Y5Sn2Te5 in I4/mmm
functional: DFT (PBEsol)
G: 33 GPa
modulus of elasticity: 83 GPa

PbMnTaO5 in Pbam
functional: DFT (r2SCAN)
average volume per atom: 13 Å³ per atom